Calculated properties

Calculations on Ni2AsI [P-6m2] with DFT-PBEsol yield a N(E) within ~0.2 eV of E_F of 0.678 states/eV per atom and a mean magnitude of the group velocity on the Fermi surface of 3.695 10⁵ m/s.